Q: What does HSE06 give for GaAgAuPd (space group I-4m2, No. 119)?
A: The density of states within about 0.2 eV of the Fermi level is 0.338 states/eV per atom and the mean Fermi velocity is 10.05 10⁵ m/s.

Q: What does PBEsol give for Pb5C4Ge (space group I-4m2, No. 119) (ε_biax = +0.5% in the (001) plane)?
A: The density of states within about 0.2 eV of the Fermi level is 0.143 states/eV per atom, the energy relative to the unstrained cell is 0.309 meV/atom and the mean in-plane stress, positive in tension is 0.522 GPa.

Q: What does HISS give for Ni2Ag4Ti2B (space group I4/mmm, No. 139) (keeping the Ti2Rh4Ni2B lattice)?
A: The density of states within about 0.2 eV of the Fermi level is 0.299 states/eV per atom, the spin polarisation near the Fermi level is 25.35 % and the largest spin moment on one atom is 1.482 μB.

Q: What does v2-sregTM give for Al2Pt4TiY (space group P-6m2, No. 187)?
A: The density of states within about 0.2 eV of the Fermi level is 0.654 states/eV per atom.

Q: What does PBEsol give for Ti5Al (space group Cmmm)?
A: The density of states within about 0.2 eV of the Fermi level is 1.263 states/eV per atom.

Q: What does PBEsol give for molybdenum diarsenide (space group C2/m, No. 12) (ε_biax = +1.6% in the (001) plane)?
A: The density of states within about 0.2 eV of the Fermi level is 0.387 states/eV per atom, the energy relative to the unstrained cell is 7.703 meV/atom and the mean in-plane stress, positive in tension is 4.490 GPa.

Q: What does HISS+SOC give for Nb2MgSi2 (space group P4/mbm, No. 127)?
A: The density of states within about 0.2 eV of the Fermi level is 0.393 states/eV per atom.

Task: estimate the r2SCAN-L result for PbCu2Se2Te (space group Imm2, No. 44).
Answer: density of states within about 0.2 eV of the Fermi level 0.654 states/eV per atom

Q: What does rVV10 give for Au2Ga2Se3Te (space group R3m) (on the lattice of Tl2Ga2Se3Te)?
A: The density of states within about 0.2 eV of the Fermi level is 0.423 states/eV per atom.

Task: estimate the MS2 result for TiNiSb (space group F-43m).
Answer: density of states within about 0.2 eV of the Fermi level 0.826 states/eV per atom and mean Fermi velocity 3.099 10⁵ m/s

Q: What does AM05 give for AuPt2Mo (space group P4/mmm, No. 123)?
A: The density of states within about 0.2 eV of the Fermi level is 0.645 states/eV per atom and the mean Fermi velocity is 4.802 10⁵ m/s.

Task: estimate the BEEF-vdW result for MgPdYGe2 (space group I-4m2, No. 119).
Answer: density of states within about 0.2 eV of the Fermi level 0.229 states/eV per atom

Q: What does PBEsol give for SnSc4N2Se (space group P-6m2, No. 187)?
A: The density of states within about 0.2 eV of the Fermi level is 0.355 states/eV per atom, the shear modulus (Hill average) is 88.13 GPa, the Young's modulus (Hill average) is 214.2 GPa, the elastic constant C11 is 242.9 GPa, the elastic constant C12 is 67.27 GPa and the elastic constant C13 is 65.09 GPa.

Q: What does r2SCAN+SOC give for Ir2CuRu (space group Fm-3m, No. 225)?
A: The density of states within about 0.2 eV of the Fermi level is 0.688 states/eV per atom, the largest spin moment on one atom is 1.736 μB and the largest orbital moment on one atom, in size is 0.113 μB.

Q: What does LDA give for Ta3Ir4Cu (space group Pmmm)?
A: The density of states within about 0.2 eV of the Fermi level is 0.801 states/eV per atom.

Q: What does LDA give for Ca2AuMg (space group P4/mmm)?
A: The density of states within about 0.2 eV of the Fermi level is 0.772 states/eV per atom and the mean Fermi velocity is 4.852 10⁵ m/s.